First-principles data

compound	system	method	remark	result
a bilayer of GaSe-type Ga2SSe (Se-Ga-Ga-S from the bottom) on H-MoTe2 in AbA AccA stacking	sites lettered from the bottom, anions in capitals, strained to a common lattice	LDA	not checked against measurements	energy relative to AbA BaaB stacking 71.45 meV per unit cell; d_int (distance between the layers' facing atomic planes) 3.952 Å; ΔV (top vacuum − bottom vacuum) -217.0 mV
antiparallel bilayer of GaSe-type AlS on H-MoTe2 in AbA CbbC stacking	atomic planes listed from the bottom, A/B/C for anions, layers strained to share one in-plane unit cell	r2SCAN+rVV10	not checked against measurements	energy relative to AbA BaaB stacking 13.50 meV per unit cell; d_int (distance between the layers' facing atomic planes) 3.516 Å; ΔV (top vacuum − bottom vacuum) 100.3 mV; interlayer shear mode frequency in the rigid-layer approximation 13.7 1/cm; ω_LBM (rigid layers) 30.0 1/cm; interlayer charge transfer (electrons moved from the lower to the upper layer) -2.12 ×10¹² cm⁻²